Computed values

With r2SCAN0, we obtain for a substitutional arsenic impurity at the selenium site (4-fold site) in CaY$_{2}$Se$_{4}$ (#10) (1 in every 16 substituted) a computed widest gap near the Fermi level of 1.955 eV, a computed gap between filled and empty levels of 1.955 eV, a net spin moment of the cell of 1 μB and a largest spin moment on one atom of 0.548 μB.
With DD-r2SCANH, we obtain for Rb$_{6}$AlSb$_{3}$ (#11) a computed widest gap near the Fermi level of 1.364 eV and a computed gap between filled and empty levels of 1.364 eV.
With hybrid DFT (HSE06), we obtain for Y substituting for Ca in cubic CaSiO3 perovskite (Pm-3m) (12.5% Y) (remark: doubtful: the cell's symmetry or starting geometry may have kept it from a lower structure) a computed widest gap near the Fermi level of 5.439 eV.
With HISS, we obtain for Cu$_{3}$Ga$_{3}$SiSe$_{8}$ (#81) a computed widest gap near the Fermi level of 2.595 eV and a computed gap between filled and empty levels of 2.595 eV.
With GW (G₀W₀@r2SCAN), we obtain for Na$_{3}$InP$_{2}$O$_{8}$ (#12) a computed widest gap near the Fermi level of 6.367 eV and a computed gap between filled and empty levels of 6.367 eV.
Calculations on a substitutional lead impurity at the scandium site in BaSc$_{2}$Te$_{4}$ (#63) (1 in every 8 substituted) with hybrid DFT (HSE06) yield a computed widest gap near the Fermi level of 0.915 eV and a computed gap between filled and empty levels of 0.000 eV.
With DD-PBE0, we obtain for a neutral tellurium monovacancy (site 1 of 3) in Cd$_{2}$SeTe (#25) (24 atoms per supercell) a computed widest gap near the Fermi level of 1.360 eV and a computed gap between filled and empty levels of 1.360 eV.
Calculations on a neutral selenium monovacancy (next to 3 Al) in AlAsSe$_{3}$ (#12) (30 atoms per supercell) with HSE06+D3(BJ) yield a computed widest gap near the Fermi level of 1.277 eV and a computed gap between filled and empty levels of 1.277 eV.
With hybrid DFT (HSE06), we obtain for Mg$_{7}$PdC$_{4}$ (#227) (dopants on mutually distant sites) a computed widest gap near the Fermi level of 0.275 eV and a computed gap between filled and empty levels of 0.000 eV.
With vdW-DF3-opt2, we obtain for LiCd$_{2}$GaSe$_{4}$ (#82) a computed widest gap near the Fermi level of 1.141 eV and a computed gap between filled and empty levels of 1.141 eV.
With DFT (r2SCAN), we obtain for FeAlF$_{6}$ (#148) a computed widest gap near the Fermi level of 3.082 eV and a computed gap between filled and empty levels of 3.082 eV.
With hybrid DFT (HSE06), we obtain for a neutral oxygen monovacancy (site 2 of 5) in Ba$_{2}$VPO$_{7}$ (#8) (33 atoms per supercell) a computed widest gap near the Fermi level of 3.938 eV and a computed gap between filled and empty levels of 3.938 eV.
With hybrid DFT (HSE06), we obtain for Zn substituting for Al in ScIn2AlN4 (R3m) (1 in 4) a computed widest gap near the Fermi level of 2.088 eV, a computed gap between filled and empty levels of 0.000 eV, a net spin moment of the cell of 1 μB and a largest spin moment on one atom of 0.212 μB.
With r2SCAN+rVV10, we obtain for KMnCO$_{3}$F (#188) (remark: not the ground state) a computed widest gap near the Fermi level of 2.604 eV and a computed gap between filled and empty levels of 2.604 eV.
Experiment gives undoped SnS (orthorhombic, Pnma) a band gap of 1.08 eV (single crystal, 300 K, indirect, optical absorption). With r2SCAN+rVV10, we obtain for a substitutional calcium impurity at the tin site in α-tin(II) sulfide (#62) (1 in every 16 substituted) a computed widest gap near the Fermi level of 1.059 eV and a computed gap between filled and empty levels of 1.059 eV.
With hybrid DFT (HSE06), we obtain for a neutral aluminum antisite on the gallium site in In$_{2}$GaAlSb$_{4}$ (#115) (32 atoms per supercell) a computed widest gap near the Fermi level of 0.826 eV and a computed gap between filled and empty levels of 0.826 eV.